Compound & Space group & Case & Method & Remark & Result \\
\hline
CdTe & F$\bar{4}$3m & nitrogen hopping between interstitial positions, zinc-blende, q=+1, unpaired electrons: 2 & HSE06 & - & E$_{mig}$ for 3D diffusion 0.91 eV \\
GaAs & - & nitrogen hopping between interstitial positions, zinc-blende, q=-1 & HSE06 & - & barrier to long-range migration in 3D 1.73 eV \\
AlGaN$_{2}$ & P3m1 & aluminum vacancy (V$_{\mathrm{Al}}$) diffusion, ion charge: 3, path: the easiest & r2SCAN on a learned potential's paths & - & migration barrier 2.36 eV \\
SiC & - & platinum hopping between interstitial positions, 4H, q=+2 & CCSD(T) embedded in RPA+ & this method missed its lab check & migration energy barrier E$_{m}$ within the (0 0 1) plane 1.71 eV \\
HfO$_{2}$ & - & bromine hopping between interstitial positions, polar orthorhombic, q=+1 & r²SCAN & this method missed its lab check & [1 0 0] migration barrier 1.14 eV \\
ZnS & - & platinum hopping between interstitial positions, zinc-blende, q=0 & RPA+ on HSE06's orbitals & this method missed its lab check & barrier to long-range migration in 3D 1.05 eV \\
Ga$_{2}$O$_{3}$ & - & aluminum–vacancy pair moving on the gallium sublattice, β-phase, q=-3 & RPA+ on r2SCAN's orbitals & r2SCAN's barrier changed by -0.31 eV from the smaller supercell to the larger, so it may not be converged in the cell's size; this method missed its lab check & [0 1 0] migration barrier 2.18 eV \\
La2O3 & P-3m1 & Fe migration by the vacancy mechanism, hexagonal, on La's site, paired with a vacancy of La, charge -3, unpaired electrons: 5 & r²SCAN & - & 2D migration barrier in the (0 0 1) plane 1.49 eV; highest TS energy among impurity hops 1.36 eV; upper-bound migration barrier for 3D percolation 2.04 eV \\